PET-OMAD-S+D3(BJ) (machine-learned potential) gives InS (C2/m) a Hill shear modulus of 23.50 GPa, a Young's modulus (Voigt–Reuss–Hill average) of 62.01 GPa and a Poisson's ratio (Voigt–Reuss–Hill average) of 0.319.